Calculated properties

rev-vdW-DF2 run on reaction IrCp(CO)2* + H* → Ir(CO)2* + CpH* on Si-terminated IrSi(011) (axes b < a < c) (remark: this method missed its lab check; the saddle is only one stage's, and another may be higher; DFT didn't follow the whole path; an earlier saddle may be higher) finished: activation barrier from the separately adsorbed reactants = 1.23 eV